Task: estimate the DFT (r2SCAN) result for FeRhPt₃ [Cmcm].
Answer: V/N 15 A^3/atom

Task: estimate the DFT (r2SCAN) result for KNa₃Zn₂Ge₂ [Pm].
Answer: ⟨V_Bader⟩(K) 21.9 Å^3, ⟨V_Bader⟩(Na) 11.7 Å^3, ⟨V_Bader⟩(Zn) 27.0 Å^3 and ⟨V_Bader⟩(Ge) 45.1 Å^3

Q: What does DFT (r2SCAN) give for Cu₃VSeS₃ [R3m]?
A: The elastic stiffness constant C11 is 77.8 GPa, the elastic stiffness constant C12 is 25.0 GPa, the elastic stiffness constant C13 is 31.5 GPa, the elastic stiffness constant C33 is 75.5 GPa, the elastic stiffness constant C44 is 33.0 GPa and the elastic stiffness constant C14 is 7.1 GPa.

Task: estimate the r²SCAN+rVV10 result for C₅H₃BrO₂ [Pna2₁].
Answer: V_zz(Br) 76.6 ×10²¹ V/m², electric field gradient asymmetry η at the bromine nucleus 0.11, abs(C_Q) for Br 572 MHz and max. NQR freq. (Br) 286 MHz

Q: What does DFT (r2SCAN) give for Nb₆WMn [I4/mmm]?
A: The total magnetic moment per atom is 0.0 Bohr magnetons per atom.

Q: What does DFT (r2SCAN) give for Y2ZnRhO6 [P21/c]?
A: The V_zz(Rh) is -16.9 ×10²¹ V/m² and the electric field gradient asymmetry η at the rhodium nucleus is 0.17.

Q: What does r²SCAN+rVV10 shifted to the HSE06 gap give for Na₂InPuBr₆ [R3]?
A: The ordinary index n_o at 589 nm (E ⊥ c) is 1.89 and the refractive index for 589 nm light polarised parallel to the c-axis is 1.88.

Task: estimate the DFT (r2SCAN) result for CaUP₂ [R3̄m].
Answer: DOS at the Fermi level (SOC included) 0.66 per eV per atom

Q: What does DFT (r2SCAN) give for HfTaMo₆ [Amm2]?
A: The Mo–Mo nearest-neighbor distance is 2.74 Å, the nearest-neighbour bond length d(Ta–Mo) is 2.76 Å and the nearest-neighbour bond length d(Hf–Mo) is 2.77 Å.

Q: What does r²SCAN+U give for La₃Fe₄CmO₁₂ [Pm]?
A: The m_e* is 12.00 m_e.

Q: What does DFT (r2SCAN) give for V₃Fe₃C [Fd3̄m]?
A: The total magnetic moment per atom is 0.7 Bohr magnetons per atom.

Task: estimate the DFT (r2SCAN) result for SrGaNpO₆ [P3̄1c].
Answer: Ga 4s orbital occupancy per atom 0.5, barycentre of the filled part of the Ga 4s band referenced to the valence band edge E_v -6.12 eV, Ga 4p orbital occupancy per atom 0.7, barycentre of the filled part of the Ga 4p band referenced to the valence band edge E_v -3.50 eV, Np 6d orbital occupancy per atom 1.7 and barycentre of the filled part of the Np 6d band referenced to the valence band edge E_v -3.29 eV

Task: estimate the DFT (r2SCAN) result for Sr₄Au₂In₅ [P2/m].
Answer: V/N 30 A^3/atom

Task: estimate the hybrid DFT (HSE06) result for CuMg₁₄MnO₁₆ [Pmmm].
Answer: calculated electronic band gap 0.1 eV

Q: What does DFT (r2SCAN) give for ordered Ta₂.₅Nb₂.₅Mo [C2/m]?
A: The Re ε_r at 633 nm wavelength is -2.4 and the imaginary dielectric function ε_2(633 nm) is 17.

Q: What does DFT (r2SCAN) give for Ti₂PtAuAl₂ [P6̄m2]?
A: The bulk modulus B_0 is 156 GPa.